crystal  symmetry  system  theory  computed band gap [eV]
Co4NiPtGa6  I4/mmm, tetragonal  under 15 GPa  HISS  0.00
Hf3GeO8  P-43m, cubic  -  BLYP  4.39
ZrTiTe4  P2/m, monoclinic  -  HSEsol  0.00
ScAu2AgGa2  P-3m1  -  HSE06  0.00